compound, system, method, remark, lattice thermal conductivity at 300 K (with only the defect's force-constant change) [W/(m K)]
α-Ga2O3, "Fe on the Ga site (FeGa), charge +2, 3 unpaired electrons, no free-carrier scattering, 1e20 defects/cm³, averaged over directions", HSE06 (partly with r2SCAN force constants) + T-matrix and Boltzmann transport, the same calculation in r2SCAN missed its lab check on dopants that give free carriers; the defect's scattering is probably a little low; leaves out scattering by the defect's spin or reorientation, 13.3